## GdPd<sub>7</sub>Si (#216)
DFT (PBE) results
formation energy: -0.5 eV per atom

## beta-PtI2 (P21/c)
r2SCAN+rVV10 results
formation energy: -0.2 eV per atom
measured: PtI2 (phase not stated): formation enthalpy -17.15 kJ/mol (298 K)

## Cs2InBi (Pbcm)
r2SCAN meta-GGA results
formation energy: -0.5 eV per atom

## Cu<sub>3</sub>ZnAsO<sub>8</sub> (#160)
r2SCAN meta-GGA results
formation energy: -0.9 eV per atom

## Li<sub>2</sub>ZnO<sub>2</sub> (#14)
r2SCAN meta-GGA results
formation energy: -1.8 eV per atom

## Tl<sub>2</sub>AgScF<sub>6</sub> (#115)
r2SCAN meta-GGA results
formation energy: -2.7 eV per atom

## CsIn<sub>5</sub>S<sub>8</sub> (#12)
r2SCAN meta-GGA results
formation energy: -0.9 eV per atom

## Ni<sub>2</sub>MnGe (#59)
r2SCAN meta-GGA results
formation energy: -0.3 eV per atom